Calculated properties

Mg transport along the (11-22)/[1-100] symmetric tilt grain boundary in hexagonal close-packed Ru was studied in RPBE (remark: the same calculation in r2SCAN missed its lab check), where its activation energy Q for diffusion parallel to [1-100], incl. any defect formation equals 3.88 eV, its activation energy Q for diffusion parallel to [11-2-3], incl. any defect formation equals 3.39 eV, its change in diffusion activation energy from bulk to boundary (direction of lowest activation energy) equals -1.15 eV and its ΔQ + E_seg for the direction of lowest activation energy, with ΔQ = Q_gb − Q_bulk equals -1.60 eV.
Within RPBE, Mg migration in bulk fcc Rh (remark: the same calculation in r2SCAN missed its lab check) is found to have a sum of migration energy and any defect formation energy of 3.31 eV.